Task: estimate the r2SCAN on HSE06 geometries result for Ta on the Hf site in polar orthorhombic HfO2 (space group Pca21, no. 29) (charge -1, spin 1, about C1 symmetry, nucleus: Ta with 7 O at 2.12 to 2.31 Å, part of the defect and with the most spin) (remark: the electron may be partly the host's own).
Answer: net spin on the atom (in its Voronoi cell) 1.273 electrons

Q: What does PBEsol on HSE06 geometries give for a complex of Ga on the Si site and an interstitial O atom in 4H-CSi (space group P63mc, no. 186) (4H polytype, charge 0, spin 1/2, on the quasi-cubic site of Si, about Cs symmetry, nucleus: Si with 4 C at 1.81 to 1.88 Å, 1.81 Å from the atom with the most spin, mean of 2 alike)?
A: The net spin on the atom (in its Voronoi cell) is 0.013 electrons.